Calculated properties

1. Ge: HSE06 with spin–orbit coupling undoped Seebeck coefficient at 600 K -312 μV/K, undoped Seebeck coefficient at 900 K -218 μV/K
2. LaP₅ (space group P2₁/m, No. 11): HSE06 with spin–orbit coupling intrinsic Seebeck coefficient along the least conductive principal axis at room temperature -524 μV/K, intrinsic Seebeck coefficient along the least conductive principal axis at 600 K -370 μV/K, intrinsic Seebeck coefficient along the least conductive principal axis at 900 K -290 μV/K